DFT results

rev-vdW-DF2//r²SCAN+rVV10 gives HfCl4 adsorbed on fluorine-terminated TiN(111) with fluorine on every site that the next nitrogen layer would occupy (0.93 nm² cell) (remark: not checked against measurements) a molecular adsorption energy (negative if bound) of -0.34 eV.